[r2SCAN with half a core hole] In-Ga-Zn oxide (amorphous, 1:3:6 metal atomic ratio), O atom (neighbours Ga at 1.90 Å (which has 3 O), Ga at 1.90 Å (4 O), Zn at 2.01 Å (4 O); 2.37 Å from the defect) at an O vacancy (charge 0; the missing O was bonded to 1 Ga and 3 Zn; nearest metals Zn at 2.1 Å, Zn at 2.1 Å, Zn at 2.5 Å, Ga at 2.6 Å and Ga at 3.1 Å), broadening = 1 eV, energy calibrated to expt. ZnO peak (remark: such values missed their lab check; a learned potential made the glass): oxygen K-edge XAS onset (0.25 Mb cross-section threshold) = 532.26 eV, spectral centroid Ec of the oxygen K-edge absorption in the range 528 to 548 eV = 538.75 eV, O K-edge XANES peak energy (peak 1 of 2) = 535.4 eV, E_peak (O K-edge XAS, 2nd of 2 peaks) = 543.6 eV
[r2SCAN with HSE06 band edges] α-quartz SiO2 in P3221, interstitial N (remark: a lower state may be missing; a charge may not be stable; an unsure finite-size correction; the carriers may be the host's own; the host's gap may be too narrow): (3+/2+) charge transition level above the VBM = 0.30 eV, (3+/2+) charge transition level below the CBM = 7.50 eV
[ωB97X-D3(BJ)] gaseous Ni(CO)2(CNMe)⁻, doublet, anion of: dicarbonyl(methyl isocyanide)nickel: zero point energy (ZPE) = 1.691 eV
[ωB97M-V//PBE0-D3(BJ)] gaseous MoCl4(thf)2, thf: tetrahydrofuran: ground-state spin multiplicity (2S+1) = 3
[r2SCAN] amorphous InGaZnO4 (cooled at 270 K/ps), O atom (bonded to 1 In, 1 Ga and 2 Zn; 3.63 Å from the defect) at an O vacancy (charge 0; the missing O was bonded to 1 In and 3 Zn; nearest metals In at 1.4 Å, Zn at 1.7 Å, Zn at 2.1 Å, Zn at 2.4 Å and Ga at 3.7 Å) (remark: such values missed their lab check; a learned potential made the glass): ¹⁷O C_Q = -3.19 MHz, electric-field-gradient (EFG) asymmetry η = 0.50
[r2SCAN+rVV10//rev-vdW-DF2] the reaction IrCl(CO)3* + AlH3* → Ir(CO)3* + AlH3Cl* on Ir(111) (remark: this method puts whole depositions too far uphill; a bond is so stretched that an adsorbate may be little more than its pieces): energy of reaction with all species adsorbed separately = -1.24 eV
[r2SCAN+rVV10] perovskite SrTiO3:Ba (3 Ba_Sr per 4 f.u.), lowest arrangement found, (001) film at 0% biaxial strain, space group Pm (remark: not checked against measurements; for one orientation of the dopants): fraction of O character at the top of the valence band = 0.99, normalised weight w_Ti at the conduction band edge = 0.90, normalised weight w_O at the conduction band edge = 0.08
[RPBE ΔSCF on r2SCAN+rVV10 geometries] 0.25 ML O(hcp)/Ru(0001)-(2×2), Cl atom (in Cl3MoO; bonded to Mo) of reacted MoOCl4 (split into Cl3MoO (on O and Ru) and Cl (on Ru)), at a coverage of 0.99/nm² (remark: its lab check passed, but had no case like this; other products may be lower): Cl 2p3/2 core-electron binding energy (CEBE) from EF on a scale anchored to one measured line = 197.56 eV
[LDA] tetragonal (P42/nmc) phase of HfO2 doped with In on 6.25% of cation sites, with 1.56% of the O sites vacant for charge compensation, polar-phase (111) in-plane lattice, ε∥ = 0%, this phase in its lowest-energy epitaxial orientation, single quasirandom Hf30In2O63 supercell (remark: not checked against measurements; the tetragonal cell is distorted, and is tetragonal only on average): mean optical dielectric constant = 5.14
[ωB97M-V//ωB97X-D3(BJ)] gas-phase dissociative electron attachment e⁻ + CoMe(CO)4 → Co(CO)4⁻ + CH3 (remark: not checked against measurements; far from the other functionals; the double hybrid and the other functionals disagree): thermochemical onset at 0 K = -0.67 eV
[HSE06 (partly with r2SCAN force constants) + T-matrix] diamond cubic Si in Fd-3m, substitutional Pb, charge state q = 0 (remark: not checked against measurements): phonon-scattering resonance frequency f_res = 2.0 THz
[transition-state theory on CCSD(T)//PBE0-D3(BJ)] the gas-phase reaction Sb(OiPr)3 → SbH(OiPr)2 + Me2CO (remark: not checked against measurements): log10(k∞/s⁻¹) at 200 °C = -6.4, log10(k∞/s⁻¹) at 300 °C = -2.9, log10(k∞/s⁻¹) at 400 °C = -0.5